Calculated properties

compound  symmetry  system  method  result
HfTiN$_{2}$ (hafnium titanium nitride)  P4/mmm  -  WC  D(E) averaged from about 0.4 eV below to about 0.4 eV above E$_{F}$ 0.408 states/eV per atom
Hf$_{4}$TiC$_{5}$ (hafnium titanium carbide)  R$\bar{3}$m  boron-for-carbon substitution (B$_{\mathrm{C}}$) (site 3 of 3), 5% B  r2SCAN meta-GGA  D(E) averaged from about 0.4 eV below to about 0.4 eV above E$_{F}$ 0.152 states/eV per atom
intermetallic MnFePtNi  P4mm  chromium-for-iron substitution (Cr$_{\mathrm{Fe}}$), 1 in 8  DFT-LDA  D(E) averaged from about 0.4 eV below to about 0.4 eV above E$_{F}$ 0.994 states/eV per atom; spin polarization P close to the Fermi level -4.96 %; total spin moment m$_{s}$ of the cell 1.148 μ_B; largest local magnetic moment (spin contribution) 2.854 μ_B
D022 titanium trialuminide  -  neutral hydrogen at an interstitial site (H$_{\mathrm{i}}$), 36-atom cell  r2SCAN meta-GGA  D(E) averaged from about 0.4 eV below to about 0.4 eV above E$_{F}$ 0.370 states/eV per atom
intermetallic AuTl$_{2}$  I4/mcm  lead-for-thallium substitution (Pb$_{\mathrm{Tl}}$), 25% Pb  PW91  D(E) averaged from about 0.4 eV below to about 0.4 eV above E$_{F}$ 0.433 states/eV per atom
CdHg$_{3}$Te$_{4}$ (cadmium mercury telluride)  Pm$\bar{3}$m  -  DFT-LDA  D(E) averaged from about 0.4 eV below to about 0.4 eV above E$_{F}$ 0.469 states/eV per atom; highest Γ-point phonon frequency of the simulation cell 131.0 cm^-1
C49 zirconium disilicide  -  -  DFT-LDA  D(E) averaged from about 0.4 eV below to about 0.4 eV above E$_{F}$ 0.250 states/eV per atom
cubic LuCu$_{5}$  -  iron-for-copper substitution (Fe$_{\mathrm{Cu}}$) (16-fold site), 1 in 20  DFT (PBE)  D(E) averaged from about 0.4 eV below to about 0.4 eV above E$_{F}$ 0.667 states/eV per atom; spin polarization P close to the Fermi level -25.64 %; total spin moment m$_{s}$ of the cell 2.878 μ_B; largest local magnetic moment (spin contribution) 2.829 μ_B